| formula | symmetry | system | theory | result |
|---|---|---|---|---|
| Hf3TiSSe7 | Cm | sheet, 1 layer | DFT-PBE | conduction band minimum below the vacuum level 5.17 eV |
| Sb₂Te₃ (antimony(III) telluride) | - | Bi-for-Te substitution (Bi_Te) (6-fold site) in a sheet, under -0.5% of biaxial strain in its plane, 4.76% Bi | DFT (LDA) | workfunction 4.88 eV |